{"formula": "AlGa2LuNi4", "sg": "R-3m", "xc": "HISS+SOC", "N(E) within ~0.2 eV of E_F [states/eV per atom]": 0.338}
{"formula": "niobium subcarbide", "sg": "P-3m1", "case": "+3.6% shear strain between [1-100] and [11-20]", "xc": "rev-vdW-DF2", "N(E) within ~0.2 eV of E_F [states/eV per atom]": 0.448, "mean Fermi velocity ⟨v_F⟩ [10⁵ m/s]": 2.953, "elastic strain energy [meV atom⁻¹]": 7.565, "shear stress component [GPa]": 4.774}
{"formula": "Pt4Au2Ag3", "sg": "C2/m", "xc": "HSE06 hybrid DFT", "remark": "doubtful", "N(E) within ~0.2 eV of E_F [states/eV per atom]": 0.324}
{"formula": "CuMo8", "sg": "I4/mmm", "case": "+1.5% uniaxial strain along [110]", "xc": "HSE06 hybrid DFT", "N(E) within ~0.2 eV of E_F [states/eV per atom]": 0.558, "elastic strain energy [meV atom⁻¹]": 1.788, "uniaxial stress (tension positive) [GPa]": 2.750}